Calculated properties

| Compound | Symmetry | Functional | Remark | Result |
|---|---|---|---|---|
| Ni$_7$Si | P4$_3$32 | DFT-r2SCAN | - | average energy of a set of vacancies 1.18 eV |
| CsLaThGeS$_2$(01$\bar{1}$3) surface | P3m1 | r²SCAN+rVV10 | - | surface energy σ 0.64 J/m^2 |
| TlBa$_2$SmO$_5$ | Pnma | DFT-HSE06 | 4f levels left out | calculated band gap E$_g$ 2.13 eV |
| Ba$_{16}$Hf$_{15}$TeO$_{48}$ | R3m | DFT-HSE06 | - | calculated E$_g$^SOC 3.36 eV |
| Pt2ZnAl | P4/mmm | DFT-r2SCAN | - | G 77 GPa; Young's modulus (Y) 204 GPa |
| Ba$_3$TiO$_5$ | P4/ncc | DFT-r2SCAN | - | formation enthalpy -3.19 eV per atom |
| OsRh$_{15}$As$_8$ | P$\bar{4}$2m | DFT-r2SCAN | - | incompressibility 213 GPa |
| KCu7W8O32 | C2 | r²SCAN+U | - | formation enthalpy -1.74 eV per atom |